First-principles data

At the r2SCAN meta-GGA level, CoO(OH) (Pnnm) shows a net spin moment of 0.00 μ_B/atom.